Task: estimate the DFT (PBE) result for antiperovskite CCo3Zn.
Answer: ρ_calc 8.136 g/cm³, mean NN distance 2.019 angstrom, unit-cell edge length a 3.730 angstrom and Zn-site bond length averaged over the 12 nearest neighbours 2.637 angstrom

Q: What does DFT (PBE) give for NbTaC2 in R-3m?
A: The ρ_calc is 11.02 g/cm³, the mean NN distance is 2.234 angstrom, the unit-cell edge length a is 3.165 angstrom, the lattice constant c is 15.52 angstrom and the Ta-site bond length averaged over the 6 nearest neighbours is 2.230 angstrom.

Q: What does DFT (PBE) give for monoclinic ordered In1.5Al0.5O3 in Cm?
A: The ρ_calc is 6.092 g/cm³, the mean NN distance is 2.010 angstrom, the unit-cell edge length a is 12.24 angstrom, the b-axis length is 3.253 angstrom, the lattice constant c is 6.629 angstrom and the lattice angle β of the conventional cell is 105.0 deg.

Task: estimate the DFT (PBEsol) result for Pb2AsVO6 in Pmm2.
Answer: ρ_calc 7.719 g/cm³, mean NN distance 1.939 angstrom, unit-cell edge length a 3.869 angstrom, b-axis length 7.723 angstrom, lattice constant c 4.581 angstrom and V-site bond length averaged over the 5 nearest neighbours 1.871 angstrom

Task: estimate the DFT (PBE) result for orthorhombic ordered Zr1.5Ti1.5InC in Pmmm.
Answer: ρ_calc 6.451 g/cm³, mean NN distance 2.367 angstrom, unit-cell edge length a 4.264 angstrom, b-axis length 4.574 angstrom and lattice constant c 8.856 angstrom

Q: What does r2SCAN+rVV10 give for tetragonal MgS2Sn in P4/nmm?
A: The ρ_calc is 3.312 g/cm³, the mean NN distance is 2.582 angstrom, the unit-cell edge length a is 4.902 angstrom, the lattice constant c is 8.643 angstrom and the S-site bond length averaged over the 4 nearest neighbours is 2.582 angstrom.

Task: estimate the DFT (PBE) result for PbSi5Ge6 in Cm.
Answer: ρ_calc 4.623 g/cm³, mean NN distance 2.439 angstrom, unit-cell edge length a 13.41 angstrom, b-axis length 4.036 angstrom, lattice constant c 11.50 angstrom and lattice angle β of the conventional cell 115.3 deg

Q: What does DFT (PBEsol) give for NbSiC2 in P63mc?
A: The ρ_calc is 4.957 g/cm³, the mean NN distance is 1.954 angstrom, the unit-cell edge length a is 3.185 angstrom, the lattice constant c is 11.06 angstrom and the Nb-site bond length averaged over the 4 nearest neighbours is 2.072 angstrom.

Q: What does r2SCAN meta-GGA give for trigonal HfN3NbTi in P-3m1 (P-3m1 configuration, 33% heteroatomic pairs)?
A: The ρ_calc is 9.417 g/cm³, the mean NN distance is 2.183 angstrom, the unit-cell edge length a is 3.103 angstrom and the lattice constant c is 15.28 angstrom.

Q: What does DFT (PBEsol) give for monoclinic ordered Hf0.5Zr0.5NbO4 in Pm?
A: The ρ_calc is 7.396 g/cm³, the mean NN distance is 2.065 angstrom, the unit-cell edge length a is 5.348 angstrom, the b-axis length is 3.279 angstrom, the lattice constant c is 7.808 angstrom and the lattice angle β of the conventional cell is 106.9 deg.

Q: What does DFT-LDA give for orthorhombic HfSi4Ta in F222?
A: The ρ_calc is 8.868 g/cm³, the mean NN distance is 2.560 angstrom, the unit-cell edge length a is 4.875 angstrom, the b-axis length is 8.369 angstrom, the lattice constant c is 8.661 angstrom and the Hf-site bond length averaged over the 14 nearest neighbours is 2.874 angstrom.

Q: What does r2SCAN meta-GGA give for HfTiN2 in C2/m?
A: The ρ_calc is 9.920 g/cm³, the mean NN distance is 2.152 angstrom, the unit-cell edge length a is 10.29 angstrom, the b-axis length is 3.106 angstrom, the lattice constant c is 5.413 angstrom and the lattice angle β of the conventional cell is 99.99 deg.

Task: estimate the DFT (PBEsol) result for CaGa2Al2 in C2/m.
Answer: ρ_calc 3.804 g/cm³, mean NN distance 2.684 angstrom, unit-cell edge length a 11.86 angstrom, b-axis length 4.303 angstrom, lattice constant c 8.660 angstrom and lattice angle β of the conventional cell 112.7 deg

Q: What does DFT (PBEsol) give for CaC2-type LuC2 in I4/mmm?
A: The ρ_calc is 8.949 g/cm³, the mean NN distance is 1.652 angstrom, the unit-cell edge length a is 3.510 angstrom, the lattice constant c is 5.993 angstrom and the Lu-site bond length averaged over the 10 nearest neighbours is 2.522 angstrom.
Experimentally, it has a density of 8.728 g/cm³ (X-ray) and a = 3.563, c = 5.964 Å (CaC2 type, 297 K, neutron diffraction).

Task: estimate the DFT (PBEsol) result for trigonal In4NSb3 in P3m1.
Answer: ρ_calc 5.908 g/cm³, mean NN distance 2.574 angstrom, unit-cell edge length a 4.334 angstrom, lattice constant c 14.49 angstrom and N-site bond length averaged over the 4 nearest neighbours 2.436 angstrom

Q: What does DFT-LDA give for monoclinic AgAuNi4Sn4 in Pm?
A: The ρ_calc is 10.46 g/cm³, the mean NN distance is 2.540 angstrom, the unit-cell edge length a is 5.243 angstrom, the b-axis length is 4.225 angstrom, the lattice constant c is 7.267 angstrom and the lattice angle β of the conventional cell is 90.09 deg.

Task: estimate the DFT (PBE) result for hexagonal CrSbTi in P-62m.
Answer: ρ_calc 6.936 g/cm³, mean NN distance 2.683 angstrom, unit-cell edge length a 6.793 angstrom, lattice constant c 3.983 angstrom and first-shell ⟨d⟩ at the Sb site 2.727 angstrom

Q: What does DFT (PBEsol) give for NaCl-type HLi?
A: The ρ_calc is 0.837 g/cm³, the mean NN distance is 1.990 angstrom, the unit-cell edge length a is 3.980 angstrom and the Li-site bond length averaged over the 6 nearest neighbours is 1.990 angstrom.
As measured, it has a density of 0.8 g/cm³ (rock-salt) and a = 4.08 Å (NaCl type, 298 K).

Q: What does r2SCAN meta-GGA give for hexagonal HfTe in P-6m2?
A: The ρ_calc is 10.88 g/cm³, the mean NN distance is 2.893 angstrom, the unit-cell edge length a is 3.746 angstrom, the lattice constant c is 3.842 angstrom and the Te-site bond length averaged over the 6 nearest neighbours is 2.893 angstrom.

Task: estimate the DFT (PBEsol) result for PbZrO3 in P4mm (remark: doubtful).
Answer: ρ_calc 8.029 g/cm³
In the lab, PbZrO3 (Pbam) shows a density of 8.3 g/cm³.

Q: What does DFT (PBE) give for L12 AuPd3?
A: The ρ_calc is 13.45 g/cm³, the mean NN distance is 2.825 angstrom, the unit-cell edge length a is 3.995 angstrom and the Au-site bond length averaged over the 12 nearest neighbours is 2.825 angstrom.

Task: estimate the DFT (PBEsol) result for Sr in Im-3m.
Answer: ρ_calc 2.840 g/cm³, mean NN distance 4.052 angstrom, unit-cell edge length a 4.679 angstrom and Sr-site bond length averaged over the 8 nearest neighbours 4.052 angstrom
When it is measured, the density is 2.52 g/cm³ (γ, bcc, high-temperature phase, actual measurement temperature unclear) and a = 4.84 Å (BCC, above 557 C).

Task: estimate the DFT (PBE) result for β-N4Sn3.
Answer: ρ_calc 5.741 g/cm³, mean NN distance 2.046 angstrom, unit-cell edge length a 8.916 angstrom, lattice constant c 3.463 angstrom and Sn-site bond length averaged over the 4 nearest neighbours 2.055 angstrom
When N4Sn3 (γ, spinel, Fd-3m) is measured, the density is 7.42 g/cm³.

Q: What does rev-vdW-DF2 give for NbSeTe in P-6m2?
A: The ρ_calc is 6.842 g/cm³, the mean NN distance is 2.710 angstrom, the unit-cell edge length a is 3.537 angstrom, the lattice constant c is 13.42 angstrom and the Nb-site bond length averaged over the 6 nearest neighbours is 2.710 angstrom.

Q: What does DFT (PBEsol) give for tetragonal CrO6S in P4mm?
A: The ρ_calc is 3.029 g/cm³, the mean NN distance is 1.552 angstrom, the unit-cell edge length a is 4.647 angstrom, the lattice constant c is 4.571 angstrom and the S-site bond length averaged over the 5 nearest neighbours is 1.572 angstrom.

Task: estimate the DFT (PBE) result for Al3Ga2N3Sb2 in R3m.
Answer: ρ_calc 4.881 g/cm³, mean NN distance 2.113 angstrom, unit-cell edge length a 3.137 angstrom, lattice constant c 60.58 angstrom and N-site bond length averaged over the 4 nearest neighbours 1.936 angstrom

Task: estimate the rev-vdW-DF2 result for PbSnS2 in Pmn21.
Answer: ρ_calc 6.361 g/cm³ and mean NN distance 2.691 angstrom
In the lab, PbSnS2 (teallite, Pnma) shows a density of 6.4 g/cm³.

Task: estimate the PBE+D3(BJ) result for YCuF2Cl2 in P4mm.
Answer: ρ_calc 4.088 g/cm³, mean NN distance 2.303 angstrom, unit-cell edge length a 3.735 angstrom, lattice constant c 7.610 angstrom and Y-site bond length averaged over the 4 nearest neighbours 2.126 angstrom

Q: What does DFT (PBE) give for tetragonal Pb3S2Te2Zn in P4/mmm?
A: The ρ_calc is 7.152 g/cm³, the mean NN distance is 3.033 angstrom, the unit-cell edge length a is 4.289 angstrom, the lattice constant c is 12.70 angstrom and the Zn-site bond length averaged over the 4 nearest neighbours is 3.033 angstrom.

Q: What does DFT (PBEsol) give for hexagonal AgBSn in P63/mmc?
A: The ρ_calc is 7.538 g/cm³, the mean NN distance is 2.487 angstrom, the unit-cell edge length a is 3.851 angstrom, the lattice constant c is 8.143 angstrom and the Sn-site bond length averaged over the 3 nearest neighbours is 2.223 angstrom.

Q: What does DFT (PBE) give for rhombohedral CTeTiZn in R3m?
A: The ρ_calc is 5.293 g/cm³, the mean NN distance is 2.140 angstrom, the unit-cell edge length a is 3.756 angstrom, the lattice constant c is 19.48 angstrom and the Te-site bond length averaged over the 4 nearest neighbours is 2.730 angstrom.

Q: What does DFT (PBEsol) give for tetragonal Ca2O6SnTi in I4/m?
A: The ρ_calc is 4.822 g/cm³, the mean NN distance is 2.052 angstrom, the unit-cell edge length a is 5.456 angstrom, the lattice constant c is 7.932 angstrom and the Ca-site bond length averaged over the 12 nearest neighbours is 2.771 angstrom.